First-principles data

DFT (r2SCAN) gives Ir9RuMn2 in P4/mmm a Fermi-level DOS including spin-orbit effects of 0.78 per eV per atom and a cohesion energy calculated with SO coupling of 6.02 eV/atom.
r²SCAN+U+rVV10 predicts that MoTl2I6 in R-3 has a Fermi-level DOS including spin-orbit effects of 0.69 per eV per atom.
DFT (r2SCAN) predicts that Sn3GaPt2Ca2 in Cm has a Fermi-level DOS including spin-orbit effects of 0.32 per eV per atom.
r²SCAN+rVV10 gives Tl5GeTe4Br2 in Amm2 a Fermi-level DOS including spin-orbit effects of 0.16 per eV per atom.
r²SCAN+rVV10 predicts that SnAl2InSe6 in C2/c has a Fermi-level DOS including spin-orbit effects of 0.22 per eV per atom.
DFT (r2SCAN) gives Cr5W4 in I4/mmm a Fermi-level DOS including spin-orbit effects of 0.25 per eV per atom and a cohesion energy calculated with SO coupling of 5.15 eV/atom.
DFT (r2SCAN) predicts that AuMoZrHf in P4mm has a Fermi-level DOS including spin-orbit effects of 0.74 per eV per atom.
DFT (r2SCAN) gives GaCu2Pt8 in C2/m a Fermi-level DOS including spin-orbit effects of 0.72 per eV per atom.
r²SCAN+rVV10 predicts that AuLa6S5 in C2/m has a Fermi-level DOS including spin-orbit effects of 0.53 per eV per atom.
r²SCAN+rVV10 gives Sn5AuSb4 in I4/mmm a Fermi-level DOS including spin-orbit effects of 0.46 per eV per atom.
DFT (r2SCAN) gives TiZrTe in Pnma a Fermi-level DOS including spin-orbit effects of 0.42 per eV per atom.
DFT (r2SCAN) gives InAuTm in P-62m a Fermi-level DOS including spin-orbit effects of 0.30 per eV per atom.
DFT (r2SCAN) gives Ga4Pt3NiCa2 in P-4m2 a Fermi-level DOS including spin-orbit effects of 0.44 per eV per atom.
DFT (r2SCAN) predicts that AlIr4MgSc2 in P4/mmm has a Fermi-level DOS including spin-orbit effects of 0.29 per eV per atom and a cohesion energy calculated with SO coupling of 5.77 eV/atom.
DFT (r2SCAN) gives SnHf2Sb3 in P-4m2 a Fermi-level DOS including spin-orbit effects of 0.30 per eV per atom.
DFT (r2SCAN) predicts that SnAl5Sr2Ba3 in P-6m2 has a Fermi-level DOS including spin-orbit effects of 0.32 per eV per atom.